Computed values

| formula | symmetry | functional | remark | energy of mixing ΔE$_{mix}$ (reference states: CuO and MnO, both in space group P42/mmc) [meV atom⁻¹] |
|---|---|---|---|---|
| MnCuO$_2$ | #98 | rMS-RPBEl | doubtful: it includes the strain energy of another functional's geometry | -86.53 |